* Au2CdGeTe4 [I-4, No. 82]: SevenNet-l3i5 (machine-learned potential) elastic modulus C44 14.36 GPa, largest normal-mode wavenumber at the simulation cell's Brillouin-zone center 185.8 cm^-1, Voigt-Reuss-Hill Poisson ratio ν_VRH 0.394, longitudinal wave velocity of the polycrystalline aggregate 2.885 km s⁻¹, transverse wave speed cT in a polycrystalline solid 1.208 km s⁻¹, elastic-constant Debye temperature TD 127.1 K